Simulation summary

crystal & symmetry & theory & remark & mixing enthalpy with respect to R3m Cs₃PS₃ and R3m Cs₃PSe₃ [meV/atom] \\
\hline
Cs6P2Se5S & Cm & PBEsol+D3(BJ) & doubtful: it includes the strain energy of another functional's geometry & 2.647 \\